DFT results

Task: estimate the r2SCAN+rVV10 result for the (11-20) surface plane of In2Zn3Se6 (R3).
Answer: surface energy 0.58 J/m²

Q: What does r2SCAN meta-GGA give for the (001) surface plane of orthorhombic CoP?
A: The surface energy is 1.27 J/m².

Q: What does r2SCAN meta-GGA give for the (132) surface plane of SnRhMg3 (Cmcm)?
A: The surface energy is 1.01 J/m².

Task: estimate the r2SCAN meta-GGA result for the (210) surface of VMn (Pm-3m).
Answer: surface energy 2.42 J/m²

Q: What does RPBE give for the (11-20) surface plane of NiAs-type SnPt (P63/mmc)?
A: The surface energy is 0.83 J/m².

Q: What does r2SCAN meta-GGA give for the (10-3) surface plane of Ta3YN6 (P21/m)?
A: The surface energy is 1.12 J/m².

Task: estimate the r2SCAN meta-GGA result for the (211) surface plane of pyrite-type IrO2.
Answer: surface energy 2.14 J/m²

Q: What does r2SCAN+rVV10 give for the (001) surface plane of TiScGe4 (Amm2)?
A: The surface energy is 1.57 J/m².

Task: estimate the r2SCAN meta-GGA result for the (111) surface plane of Sn3Pb (P-4m2).
Answer: surface energy 0.54 J/m²

Q: What does r2SCAN meta-GGA give for the (100) surface of BeZnGe2As4 (I-4)?
A: The surface energy is 1.07 J/m².

Q: What does DFT (PBEsol) give for the (101) surface plane of Pt2Si (I4/mmm)?
A: The surface energy is 1.52 J/m².

Q: What does r2SCAN+rVV10 give for the (0001) surface plane of 2H-NbS2?
A: The surface energy is 0.18 J/m².

Q: What does r2SCAN meta-GGA give for the (010) surface plane of AlZn11Sc (Imm2)?
A: The surface energy is 1.12 J/m².

Task: estimate the r2SCAN+rVV10 result for the (011) surface plane of GaK3Te3 (P21/c) (remark: perhaps lowered by a distortion).
Answer: surface energy 0.30 J/m²

Q: What does r2SCAN meta-GGA give for the (10-11) surface plane of Ta3Sr2NaO9 (P-3m1)?
A: The surface energy is 1.43 J/m².

Task: estimate the r2SCAN+rVV10 result for the (110) surface of Heusler Co2FeGe (Fm-3m).
Answer: surface energy 2.30 J/m²

Task: estimate the r2SCAN+rVV10 result for the (0001) surface plane of hexagonal BiK3 (P63/mmc).
Answer: surface energy 0.24 J/m²

Q: What does r2SCAN+rVV10 give for the (101) surface plane of Ho2BaTe4 (Pnma)?
A: The surface energy is 0.72 J/m².

Task: estimate the r2SCAN meta-GGA result for the (110) surface plane of triclinic CaGe2O5.
Answer: surface energy 0.68 J/m²

Q: What does r2SCAN meta-GGA give for the (103) surface plane of Zr2ScN3 (Immm)?
A: The surface energy is 1.57 J/m².

Task: estimate the r2SCAN meta-GGA result for the (0001) surface plane of W4Nb (R-3m).
Answer: surface energy 3.63 J/m²

Task: estimate the r2SCAN+rVV10 result for the (11-21) surface of Gd3Pt5 (P-62m).
Answer: surface energy 1.55 J/m²

Q: What does r2SCAN meta-GGA give for the (11-1) surface plane of Y8C5 (C2/m)?
A: The surface energy is 1.03 J/m².

Q: What does r2SCAN+rVV10 give for the (30-31) surface of HfTi3 (P63/mmc)?
A: The surface energy is 2.32 J/m².